rev-vdW-DF2 run on Ta(CH3)3(NH)Cl2 adsorbed on the nitrogen-terminated (10-11) face of epsilon-phase TaN (remark: some starts fell apart, so it may be short-lived) finished: max. Ta-Cl bond length (adsorbate) = 2.87 Å, d_Ta–N of the adsorbed species = 2.05 Å